compound  symmetry  system  method  remark  result
Ag2Al2Se3Te  C2  Sb substituting for Te, 1 in 4  hybrid DFT (HSE06)  -  substitutional energy 1.71 eV
Ta-V-Co compound TaVCo  #125  -  TM  doubtful: it includes the strain energy of another functional's geometry  formation energy -0.12 eV atom⁻¹
YAlCO  #166  -  DFT-PBEsol  -  lowest optical phonon frequency at Γ (imaginary shown as negative) 105.8 1/cm
vanadium zinc nitride V2ZnN  #166  neutral Zn monovacancy (v_{Zn}), 28-atom simulation cell  HSE12s  -  density of electronic states g(E) within roughly 0.4 eV on either side of the Fermi level 0.450 states/eV per atom
ordered In0.25Al0.75Sb(11-20) slab  #160  t_film = 8.8 Å  hybrid DFT (HSE06)  -  computed minimum vertical band gap 1.756 eV
BaCo2Si2  -  (101) film, about 11 Å thick (on the ordered crystal's own axes), with Pb for the outermost Si  DFT (r2SCAN)  -  E_vac − EF 4.17 eV
magnesium yttrium selenide MgY2Se3  #139  (100) surface plane, t_film = 7.9 Å  DFT (LDA)  -  E_vac − EF 3.45 eV
Ir-Co-Pt compound Ir2CoPt  #160  -  DFT (r2SCAN)  -  lowest optical phonon frequency at Γ (imaginary shown as negative) 64.76 1/cm
Co-Sn compound CoSn2  #140  -  AM05  doubtful: it includes the strain energy of another functional's geometry  formation energy -0.16 eV atom⁻¹
famatinite-type Cu3SbSe4  -  Cu-site Bi (BiCu) (site 2 of 2), 1-in-24 replacement  DFT (LDA)  doubtful: it includes the strain energy of another functional's geometry  substitutional energy 1.12 eV
strontium bismuth oxide SrBiO3  #146  neutral Sr monovacancy (VSr) (site 1 of 2), 30-atom cell, μi = μi(pure element)  optB88-vdW  doubtful: it includes the strain energy of another functional's geometry  formation enthalpy 8.28 eV
Ba2PtNi  R3m  -  MACE-MPA-0 (machine-learned potential)  -  elastic tensor component C44 3.37 GPa; Poisson's ratio (Voigt–Reuss–Hill average) 0.300
Hf4C2SiGe(11-20) slab  #187  t_film = 4.9 Å  HSE03  -  density of electronic states g(E) within roughly 0.2 eV on either side of the Fermi level 0.584 states/eV per atom
Pb3SSe2  #12  -  DFT-PBEsol  -  G_VRH 31.02 GPa; E_VRH 78.49 GPa; Poisson's ratio (Voigt–Reuss–Hill average) 0.265; polycrystalline P-wave velocity 3.446 km s⁻¹; transverse elastic wave velocity in the polycrystal 1.948 km s⁻¹; elastic Debye temperature θD 213.8 K
CaS2O6  #146  -  r2SCAN+D3(BJ)  -  formation energy -1.89 eV atom⁻¹
rubidium palladium hydride Rb2PdH4  #139  -  hybrid DFT (HSE06)  -  computed largest eigenvalue gap in the neighborhood of the Fermi level 3.824 eV; computed ε(lowest unoccupied) − ε(highest occupied) 3.824 eV
PbGeTeO6  #149  -  DFT-PBEsol  -  elastic tensor component C13 62.17 GPa; elastic tensor component C33 122.6 GPa; elastic tensor component C44 42.50 GPa; Poisson's ratio (Voigt–Reuss–Hill average) 0.301; polycrystalline P-wave velocity 5.125 km s⁻¹; transverse elastic wave velocity in the polycrystal 2.733 km s⁻¹
Ti-Cu-Al compound Ti4CuAl3  #160  -  EAM (force field)  -  B0 79 GPa
Hf-Rh-Zn compound HfRh2Zn  #225  neutral Rh-on-Hf antisite (RhHf), 32-atom simulation cell  DFT-PBEsol  -  density of electronic states g(E) within roughly 0.4 eV on either side of the Fermi level 0.385 states/eV per atom
Ir-Co-Ga compound IrCoGa2  #123  Co-site Rh (RhCo), 1-in-8 replacement  DFT-PBEsol  doubtful  total spin magnetic moment of the cell 1.795 Bohr magnetons
WMo4Si3  I4/mcm  (101) surface, 8.7 Å film  hybrid DFT (HSE06)  -  computed energy gap 0.00 eV
Ti-Pt compound TiPt8  -  (100) film, approximately 8 Å thick  hybrid DFT (HSE06)  -  E_vac − EF 5.31 eV
Cr4GeC2P  #187  -  PBEsol+DMFT  -  long-time d-shell moment in the paramagnet (maximum over sites) 0.838 Bohr magnetons; largest unscreened (instantaneous) d-shell local moment 2.112 Bohr magnetons
InAl3As2Sb2  P3m1  (11-20) surface, 6.4 Å film  HSE03  -  ionisation energy 5.34 eV